RPBE//rev-vdW-DF2 run on the reaction CH3NC(CH3)(O)NCH3* → CH3NC(CH3)O* + CH3N* on Rh(111) (remark: not checked against measurements) finished: surface reaction energy ΔE, each adsorbate in its own cell = -2.16 eV
HSE06 on r2SCAN geometries run on InGaZnO₄ (space group R3m) doped with 1.4×10²¹ cm⁻³ Sn on 11.1% of the Ga sites, layered Ga/Zn ordering, periodically repeated neutral impurities, r2SCAN lattice of the pure host crystal, spin-orbit coupling not included (remark: this method missed its lab check) finished: computed shift in bandgap energy from the undoped to the doped crystal (host-like band edges) = -0.288 eV
rev-vdW-DF2 run on the reaction CH2C* → CHC* + H* on Si-terminated PtSi(011) (axes b < a < c) finished: C-H bond length in the transition state (breaking bond) = 1.35 Å, ν‡ (magnitude of the imaginary frequency, fixed slab) = 716 cm-1, Bader charge on the adsorbate in the transition state (net) = -0.91 e, ZPVE correction to the forward barrier height = -0.18 eV
r2SCAN+rVV10 run on Ru(0001)-p(2×2)-O (θ = 1/4, hcp sites), C atom (bonded to 3 H and C; 2.4 Å above the adsorbate-free surface's top heavy atom) of intact adsorbed Si(OEt)4, surface coverage 0.99 nm⁻² finished: interatomic distance between bonded C and H atoms = 1.09 Å, bonded C–C distance = 1.51 Å
r2SCAN+rVV10 run on single Cu adatom on substrate-free graphene with a Stone-Wales defect, relaxed adsorbed position, 72 atoms per periodic cell of the sheet finished: work function of the atom-bearing side = 4.29 eV
transition-state theory on HSE06-D3(BJ)//r2SCAN+rVV10 run on MoO₂Cl₂-reacted AlN(0001) (N-H* → N-MoO₂Cl*, HCl byproduct) with an initial termination of NH₂ on 3/4 and NH₃ on 1/4 of the top Al sites, H2 adsorbed, lateral cell area 1.00 nm², under 10 Pa of gas (remark: not checked against measurements; the polar slab has an unscreened field; the precursor's own reaction is doubtful; the reference surface relaxed to a lower form) finished: log10(equilibrium coverage) of the molecularly adsorbed species at 250 °C, as a fraction of sites and with reactions neglected = -7.2
dielectric-dependent range-separated hybrid r2SCAN run on adsorbed Bi atom (Bi_ad) on free-standing monolayer 1T-SnS₂ (remark: a further charge may be stable) finished: equilibrium charge state at midgap = 1 e, highest thermodynamically stable charge state = 2 e, most negative stable charge state = -1 e
optB88-vdW//r2SCAN+rVV10 run on Co(0001) (clean surface), reaction HfCp(NMe2)3 → Hf(NMe2)3* + C5H5* (HfCp(NMe2)3 = (cyclopentadienyl)tris(dimethylamido)hafnium), 0.84 nm² supercell (remark: r2SCAN+rVV10 missed its lab check on barriers; crowded by its periodic images; from a constrained structure, not a true saddle) finished: Ea from the adsorbed state = 0.69 eV
RPBE ΔSCF on r2SCAN+rVV10 geometries run on bare Mo(110) slab, C atom (in C4H12NSi; bonded to 3 H and Si; C-Si 1.91 Å) of reacted SiMe3(NMe2) (split into C4H12NSi (on Mo) and CH3 (on Mo)), surface coverage 0.89 nm⁻² (remark: its lab check passed, but had no case like this; other products may be lower) finished: C 1s binding energy (referenced to the Fermi level, calibrated to one measured line) = 284.02 eV
r2SCAN+rVV10 run on fluorinated monoclinic HfO₂(1̄11) surface (18.3 F/nm²), surface F atom (bonded to Hf; 0.5 Å below the adsorbate-free surface's top heavy atom) beside intact adsorbed Mo(CO)6, surface coverage 0.76 nm⁻² (remark: the surface is metastable, as it has a lower form; a bond of the surface opens) finished: interatomic distance between bonded F and Hf atoms = 1.91 Å
transition-state theory on ωB97M-V//r2SCAN+rVV10 run on m-ZrO₂(1̄11) hydroxylated with 4.5 bridging OH nm⁻², reaction Ru(dmbd)(CO)3 → RuC9H10O3* (in which its C bonds to the surface's O; Ru(dmbd)(CO)3 = tricarbonyl(2,3-dimethylbutadiene)ruthenium), lateral cell area 1.33 nm², under 10 Pa of gas (remark: r2SCAN+rVV10 missed its lab check on sticking probabilities; the product can fall back, so it assumes a further step that takes 1 s; with estimated vibrations) finished: log10(net TOF / s⁻¹) at 150 °C, without competing reactions = -8.1, log10(net TOF / s⁻¹) at 250 °C, without competing reactions = -9.7, log10(net TOF / s⁻¹) at 350 °C, without competing reactions = -10.8, log10(net TOF / s⁻¹) at 450 °C, without competing reactions = -11.5
HSE run on beta-trisilicon tetranitride, complex of a nitrogen vacancy defect and a magnesium dopant on a silicon site (v_N–Mg_Si), charge 0, spin 1/2, on the N site with 3 Si at a mean 1.73 Å, about Cs symmetry, nucleus: Mg with 3 N at 1.93 to 1.94 Å, part of the defect, 3.2 Å from the atom with the most spin (remark: this charge is never the stable one; the isotropic part lacks core polarization) finished: principal value of A(²⁵Mg) with the lowest magnitude = -7.58 MHz, ²⁵Mg HFC principal component Aii (middle in magnitude) = -7.67 MHz, ²⁵Mg HFC principal component Aii (largest in magnitude) = -12.3 MHz
r2SCAN-D4//ωB97X-D3(BJ) run on gaseous SnH2I, name: dihydridoiodotin (remark: not checked against measurements) finished: vertical ionization energy = 8.30 eV, IP_ad = 7.64 eV, adiabatic EA = 2.61 eV
r2SCAN ΔSCF on r2SCAN+rVV10 geometries run on hydroxylated (0001) slab of wurtzite ZnO (bridging OH: 5.6 nm⁻²), Hf atom (in Cl3Hf; bonded to 3 Cl, and to 2 O of the surface) of the adsorbed product of the step O-H* + HfCl4 → O-HfCl3* + HCl, surface coverage 0.92 nm⁻² (remark: not checked against measurements; the slab has an unscreened polarization field; the product may have lower forms; less sure for a transition metal in a compound) finished: Hf 4f7/2 core-level shift with respect to Hf bound to 4 Cl atoms in gaseous HfCl₄ = -4.94 eV, initial-state contribution to the Hf 4f7/2 core-level shift relative to Hf bonded to 4 Cl in gas-phase HfCl₄ = -3.86 eV, Hf 4f7/2 BE shift due to final-state effects, referenced to Hf with 4 bonded Cl neighbors in HfCl₄ vapor = -1.08 eV
transition-state theory on optB88-vdW//r2SCAN+rVV10 run on amorphous SiO2 with 4.1 OH per nm², reaction O-H* + Hf(MeCp)2Me2 → O-Hf(MeCp)2Me* + CH4 (Hf(MeCp)2Me2 = dimethylbis(methylcyclopentadienyl)hafnium) at a full inhibitor layer of acetic acid (bound by AcOH + OH* → C2H3O2* + H2O; 3.4 per nm²), 1.45 nm² cell, gas at 10 Pa (remark: not checked against measurements; a spectator ligand has slipped on or left its metal; one patch of a glass that a learned potential made; the slab has a lower form; with estimated vibrations) finished: log10(net TOF / s⁻¹) at 150 °C, without competing reactions = -8.2, log10(net TOF / s⁻¹) at 250 °C, without competing reactions = -7.0, log10(net TOF / s⁻¹) at 350 °C, without competing reactions = -6.2
r²SCAN run on wolfram (W) (space group #229), titanium impurity atoms dissolved (remark: this method missed its lab check on differences between solutes) finished: Q_vac (equilibrium, from the most stable site) = 5.62 eV
RPBE//rev-vdW-DF2 run on NiSi(010) surface step CHC(ad) → C2(ad) + H(ad) (Ni/Si-terminated, cell edges b < a < c) (remark: the surface itself rearranges) finished: intrinsic activation energy of the surface step, from the adsorbed reactant = 1.10 eV
DFT-LDA run on NaCl-type GaN with 8.33% Zn and 4.17% Ta substitution on the cation sublattice, stress-free, Ga₄₂Zn₄Ta₂N₄₈ SQS supercell, one configuration (remark: not checked against measurements) finished: a-axis length = 4.206 Å
r²SCAN run on amorphous phase of In-Ga-Zn-O with 1:4:1 cation stoichiometry, O atom (neighbours Ga at 1.85 Å (which has 4 O), Zn at 1.89 Å (4 O), In at 2.05 Å (5 O); 3.82 Å from the defect) at an O vacancy (charge +2; the missing O was bonded to 1 In and 2 Ga; nearest metals Ga at 1.7 Å, Ga at 2.1 Å, In at 2.8 Å, Zn at 3.0 Å and Ga at 3.4 Å) (remark: such values missed their lab check; a learned potential made the glass) finished: C_Q (e²qQ/h) of ¹⁷O = 5.21 MHz, quadrupolar asymmetry = 0.27
r2SCAN+rVV10//rev-vdW-DF2 run on SiI₄* on mixed Ru/Si-terminated RuSi(110) (CsCl structure) (remark: the same calculation in rev-vdW-DF2 missed its lab check on binding energies; a pose with a barely broken bond is lower; some starts fell apart, so it may be short-lived) finished: free energy of adsorption with harmonic vibrational contributions at 200 °C and 10 Pa = -0.08 eV, free energy of adsorption with harmonic vibrational contributions at 300 °C and 10 Pa = 0.18 eV, free energy of adsorption with harmonic vibrational contributions at 400 °C and 10 Pa = 0.43 eV
r2SCAN+rVV10 run on antipolar orthorhombic (Pbca) HfO2 with Al on 6.25% of the cation sites and compensating vacancies on 1.56% of the O sites, with the dopants filling adjacent cation planes in turn, normal to the polar phase's c axis, stress-free, Hf30Al2O63 cell (remark: not checked against measurements) finished: min(apc, bpc, cpc) = 4.978 Å, intermediate-length cell edge in the pseudocubic setting = 5.033 Å, long-axis lattice parameter of the pseudocubic cell = 5.190 Å
r2SCAN+rVV10 run on HfO₂ in the monoclinic P21/c phase with cation-site fractions of 6.25% Y and 3.12% Si and a compensating O-site vacancy fraction of 1.56%, stress-free, Hf₂₉Y₂SiO₆₃ SQS supercell, one configuration finished: effective coordination number of yttrium = 6.5, average bond distance of Y to its bonded neighbors = 2.245 Å, effective coordination number of hafnium = 6.5, average bond distance of Hf to its bonded neighbors = 2.119 Å, effective coordination number of silicon = 4.0, average bond distance of Si to its bonded neighbors = 1.677 Å
r2SCAN+rVV10 run on H-free amorphous silicon oxycarbide with 9 at.% C (Si₄₂C₁₀O₆₄ model), reaction Si-C + HF → Si-F + H-C of one molecule with one Si-C bond, at one 1.89 Å bond picked as typical, with the attacked Si bonded to 2 O and 2 C, and the leaving C to 4 Si at angles of 82°, 112° and 120° to the bond, in the product (remark: the glass is a bond-switching model) finished: internuclear distance r between the attacked silicon and the leaving carbon = 2.93 Å, d(Si–F) between the attacked atom and the F from the molecule = 1.62 Å, d(F_molecule–H_transferred) = 2.10 Å, d(C_leaving–H_transferred) = 1.10 Å
LAK + Landauer transport run on asymmetric 67° GB with boundary planes (4̄ 7 1̄) and (1 6̄ 13) in WSi₂ with the C11b structure (remark: the same calculation in r2SCAN missed its lab check on pure metals' clean boundaries; sensitive to the cell, as the crystal has few channels) finished: specific resistance = 54.1 fΩ m², electron reflection coefficient R (mean), (4̄ 7 1̄) side incidence = 87.5 %, electron reflection coefficient R (mean), (1 6̄ 13) side incidence = 89.0 %, area-normalized Landauer conductance = 0.01630 ×10¹⁵ S/m²
HSE06 on r2SCAN geometries run on a-InGaZnO₄ at a low density of 5.53 g/cm³, In atom (bonded to 6 O; to 5 O without the defect; 2.50 Å from the defect) at interstitial H (charge -1; as a hydroxyl; nearest metals In at 2.5 Å, In at 2.7 Å, Zn at 2.7 Å, In at 2.7 Å and In at 2.9 Å) (remark: such values missed their lab check, which had only other elements; a learned potential made the glass; metals trap two of the electrons, and in HSE06 such forms are almost never as stable as charge +1; includes a lasting rearrangement of the glass) finished: ¹¹⁵In NQCC (C_Q) = -172 MHz
r2SCAN + T-matrix and Boltzmann transport run on zinc-blende gallium monophosphide (space group #216), vanadium dopant on a gallium site, neutral defect with 2 unpaired electrons, concentration 1 × 10²⁰ cm⁻³ (remark: this method missed its lab check; leaves out scattering by the defect's spin or reorientation) finished: mean defect-induced phonon scattering rate at 0.5 THz = 0.0080 ns⁻¹, mean defect-induced phonon scattering rate at 1 THz = 0.14 ns⁻¹, mean defect-induced phonon scattering rate at 1.5 THz = 0.90 ns⁻¹, mean defect-induced phonon scattering rate at 2 THz = 3.7 ns⁻¹, mean defect-induced phonon scattering rate at 3 THz = 21 ns⁻¹
HSE run on adsorbed F atom (F_ad) on free-standing monolayer 1T-HfS₂ (remark: depends on the cell's size; not checked against measurements) finished: binding energy of the free neutral atom to the sheet (positive if bound) = 1.93 eV
RPBE on r2SCAN geometries run on scandium trialuminide (Al₃Sc) (space group #221), Co solute atom at an Sc lattice site, coherent TB on (111), (remark: not checked against measurements; the reference site may not be converged; the guest's magnetic state differs between sites; a lower structure may be missing; this method finds another magnetic state) finished: segregation energy at the site closest to the fault plane (negative = bound) = -0.055 eV, E_seg at the most stable site near the fault, negative for binding = -0.208 eV
ωB97M-V/SMD//B3LYP-D4 run on Si–Si bond scission by OH⁻ in water for the silicon model cluster Si(SiH₃)₂(OH)–SiH₃, 1 further explicit water, etchant at 1 mol/L, associative path (remark: this method missed its lab check; with so few waters the separated reactants lie too high, so the etchant seems too reactive) finished: gas-phase electronic energy component of the Gibbs free energy of activation at 25 °C = 38.1 kJ mol⁻¹, continuum solvation component of the Gibbs free energy barrier at 25 °C = 10.5 kJ mol⁻¹, zero-point correction to the Gibbs free energy barrier at 25 °C = -0.6 kJ mol⁻¹, thermal contribution to the activation enthalpy (excluding zero-point energy) at 25 °C = -4.3 kJ mol⁻¹, entropic barrier −TΔS‡ at 25 °C = 12.1 kJ mol⁻¹
HSE run on vacant O site near the boundary between non-crystalline HfO₂ and non-crystalline SiO₂, a-HfO₂ side, 2.7 Å from interface 1, site with 3 Hf nearest neighbors (remark: one site in one model; includes a wider rearrangement of the stack; not converged with the cell's size; a lower structure may be missing; this method missed its lab check) finished: disproportionation energy U_eff for 2 D^q → D^(q+1) + D^(q−1), q = +1 = 0.30 eV
rev-vdW-DF2//r2SCAN+rVV10 run on OH-terminated amorphous TiO₂ (4.1 OH nm⁻²), reaction Mo(PhEt)2 → Mo(PhEt)* + PhEt (Mo(PhEt)2 = bis(ethylbenzene)molybdenum), 1.46 nm² supercell (remark: not checked against measurements; one patch of a glass that a learned potential made) finished: ΔEr for non-interacting reactants going to non-interacting products = -0.08 eV
harmonic transition-state theory on RPBE//rev-vdW-DF2 run on elementary step SiI₃OCH(CH₂N(CH₃)₂)(CH₃)* → SiI₃* + dmap* over Si-terminated NiSi₂(111), dmap: 1-dimethylamino-2-propoxide (remark: only an estimate, as no saddle converged) finished: log10 of the backward rate constant in site⁻¹ s⁻¹ at 300 °C and unit coverages = -0.1, log10 of the reactive sticking coefficient at 300 °C = -16.1